DFT results

| crystal | system | method | remark | transition-state energy relative to the separated reactants [eV] |
|---|---|---|---|---|
| a-SiO2 (4.1 OH/nm²) | reaction Ru(tmm)(CO)3 → Ru(tmm)(CO)2* + CO (Ru(tmm)(CO)3 = tricarbonyl(trimethylenemethane)ruthenium), 1.45 nm² surface unit cell | ωB97M-V//r2SCAN+rVV10 | r2SCAN+rVV10 missed its lab check on barriers; one patch of a glass that a learned potential made; the saddle may be that of another motion; the slab has a lower form | 0.84 |